Simulation summary

Calculations on the gas-phase protolysis Ru(C2H5)Cp(CO)2 + HCl → RuCpCl(CO)2 + C2H6 with ωB97M-V//ωB97X-D3(BJ) (remark: this method missed its lab check on transition metals' reaction enthalpies) yield a 298 K reaction enthalpy of -98.2 kJ/mol, a Gibbs free energy of reaction at 100 °C and 1 bar of -102.3 kJ/mol, a Gibbs free energy of reaction at 200 °C and 1 bar of -103.1 kJ/mol, a Gibbs free energy of reaction at 300 °C and 1 bar of -103.8 kJ/mol and a Gibbs free energy of reaction at 400 °C and 1 bar of -104.4 kJ/mol.

Calculations on the gas-phase reaction SiCl4 + HF → SiFCl3 + HCl with r2SCAN-D4//PBE0-D3(BJ) yield a ΔH_298K for the reaction of -54.0 kJ/mol.